First-principles data

MACE-MPA-0 (machine-learned potential) gives tetragonal Hf4InRh [P4/mmm, no. 123] (remark: without LO-TO splitting) a highest-frequency Γ mode without LO–TO splitting of 153 1/cm.
r2SCAN meta-GGA predicts that trigonal Ga5InSb6 [P3m1, no. 156] (remark: without LO-TO splitting) has a highest-frequency Γ mode without LO–TO splitting of 221 1/cm.
HSE06 hybrid DFT predicts that Rb2NaBaF6 [Fm-3m] (remark: without LO-TO splitting) has a highest-frequency Γ mode without LO–TO splitting of 370 1/cm.
MACE-MPA-0 (machine-learned potential) predicts that NiAuIn [Imma] (+3% uniaxial strain along [010]) (remark: without LO-TO splitting) has a highest-frequency Γ mode without LO–TO splitting of 209 1/cm.
rVV10 predicts that HfZr2Se3Te3 [P3m1] (at 3 GPa) (remark: without LO-TO splitting) has a highest-frequency Γ mode without LO–TO splitting of 239 1/cm.
r2SCAN meta-GGA predicts that orthorhombic Ag2HgS2Se2Sn [Fmm2, no. 42] (-2.4% biaxial strain parallel to (001)) (remark: without LO-TO splitting) has a highest-frequency Γ mode without LO–TO splitting of 324 1/cm.
PET-OMat-S (machine-learned potential) gives orthorhombic Al4CoCu2Ir [Cmm2, no. 35] (remark: without LO-TO splitting) a highest-frequency Γ mode without LO–TO splitting of 498 1/cm.
optPBE-vdW gives ScZrN2 [P4/mmm] (-1.5% uniaxial strain along [110]) (remark: without LO-TO splitting) a highest-frequency Γ mode without LO–TO splitting of 526 1/cm.
HSE06 hybrid DFT predicts that BaAu2In2 [I4/mmm] (remark: without LO-TO splitting) has a highest-frequency Γ mode without LO–TO splitting of 135 1/cm.
GGA-PBEsol predicts that triclinic MgSSc2SeTe2 [P1, no. 1] (at the lattice parameters of MgIn2SeSTe2) (remark: without LO-TO splitting) has a highest-frequency Γ mode without LO–TO splitting of 335 1/cm.
GGA-PBEsol gives orthorhombic B2LuRhRu2 [Cmmm, no. 65] (remark: without LO-TO splitting) a highest-frequency Γ mode without LO–TO splitting of 647 1/cm.
PET-MAD-S 1.6 (machine-learned potential) predicts that monoclinic IrSSi [P21/c, no. 14] (remark: without LO-TO splitting) has a highest-frequency Γ mode without LO–TO splitting of 490 1/cm.
SevenNet-0+D3(BJ) (machine-learned potential) gives monoclinic GeMgO8P2 [C2/m, no. 12] (remark: without LO-TO splitting) a highest-frequency Γ mode without LO–TO splitting of 1195 1/cm.
r2SCAN+rVV10 predicts that hexagonal Hf3Te8W [P-6m2, no. 187] (remark: without LO-TO splitting) has a highest-frequency Γ mode without LO–TO splitting of 205 1/cm.
rVV10 gives CuC2NH2Br [P-1] (+2.4% biaxial strain in the (010) plane, other dimensions held) (remark: without LO-TO splitting) a highest-frequency Γ mode without LO–TO splitting of 3105 1/cm.
HSE06 hybrid DFT predicts that tetragonal ordered MnIn0.5Al0.5 [P4/mmm, no. 123] (at the lattice parameters of Mn2InGa) (remark: doubtful; without LO-TO splitting) has a highest-frequency Γ mode without LO–TO splitting of 240 1/cm.
PET-OMAD-S+D3(BJ) (machine-learned potential) predicts that rhombohedral CNH6F [R3m, no. 160] (remark: without LO-TO splitting) has a highest-frequency Γ mode without LO–TO splitting of 3035 1/cm.
PET-OMAD-S (machine-learned potential) gives orthorhombic ordered Hg0.75Zn0.25Se0.25Te0.75 [Pmm2, no. 25] (remark: without LO-TO splitting) a highest-frequency Γ mode without LO–TO splitting of 180 1/cm.
GFN1-xTB (tight binding) gives tetragonal Nb2S [P4/nmm, no. 129] (remark: doubtful: it relaxed to a cell whose proportions differ from the given one's by over 8%; without LO-TO splitting) a highest-frequency Γ mode without LO–TO splitting of 242 1/cm.
GGA-PBEsol predicts that D03 Fe3Ga ([001], [110] shear strain component = +4.5%) (remark: without LO-TO splitting) has a highest-frequency Γ mode without LO–TO splitting of 309 1/cm.
r2SCAN+D3(BJ) gives trigonal Hf2S4Te2Zr [P3m1, no. 156] (external pressure of 4 GPa) (remark: without LO-TO splitting) a highest-frequency Γ mode without LO–TO splitting of 337 1/cm.
PET-OMat-S (machine-learned potential) gives orthorhombic CdZr5 [Cmmm, no. 65] (remark: without LO-TO splitting) a highest-frequency Γ mode without LO–TO splitting of 179 1/cm.
HSE06+D3(BJ) gives monoclinic ordered AlOI0.75Br0.25 [Cm, no. 8] (remark: without LO-TO splitting) a highest-frequency Γ mode without LO–TO splitting of 714 1/cm.
r2SCAN meta-GGA gives orthorhombic MgRh2Y2 [Immm, no. 71] (external pressure of 1.5 GPa) (remark: without LO-TO splitting) a highest-frequency Γ mode without LO–TO splitting of 322 1/cm.